| Crystal | Space group | System | Functional | Shortest oxygen-rhenium distance [Å] | Distance between the O atom and the closest Re site of the perfect lattice [Å] |
|---|---|---|---|---|---|
| hexagonal rhenium | No. 194 | O interstitial defect, energetically preferred site, O with 4 neighboring Re | DFT-r2SCAN | 1.93 | 1.52 |